Computed values

monoclinic Y4MnS7 in Cm
functional: r²SCAN+rVV10
largest atomic moment: 4.32 μB
magnetisation: 0.00 T
lead of parallel spins over the best other order: -9 meV per magnetic atom